r2SCAN+D3(BJ)-ATM predicts that C14H16Cl2N2O6 [P-1] (pressure: 4 GPa) (remark: doubtful) has a directionally averaged hole effective mass (harmonic mean) of 3.650 mₑ.
SevenNet-0 (machine-learned potential) predicts that Cd7 Pt3 [Im-3m] has a mean atomic volume of 22 Å³/atom.
PBEsol gives Al5 Mn2 Zr1 [I4/mmm] a formation energy per atom of -0.4 eV/atom.
HSE06 gives Pb2Zn3S2Se3 [Imm2] a formation energy per atom of -0.6 eV/atom.
r2SCAN gives Cr1 Rh4 [I4/m] (-2% (001) biaxial strain) a net spin moment of 0.4 μB per atom.
SG4 gives Al1 Ca1 Cu1 Se3 [Cm] a calculated E_g (direct) of 0.748 eV.
r2SCAN predicts that Ge1 O8 Si2 Sn1 [Pm] has a formation energy per atom of -2.3 eV/atom.
PBEsol+D3(BJ) gives Al3 As4 In3 P2 [P3m1] a calculated E_g (direct) of 0.689 eV.